Calculated properties

Xe (space group Fm-3m), started as R-3m by rVV10 → ΔE vs. FCC 0.00 meV atom⁻¹
Kr (space group Im3̄m) by PET-MAD-S 1.6+D3(BJ) (machine-learned potential) → ΔE vs. FCC -3.00 meV atom⁻¹
Rn (space group Im3̄m) by PET-MAD-S 1.6+D3(BJ) (machine-learned potential) → ΔE vs. FCC 0.01 meV atom⁻¹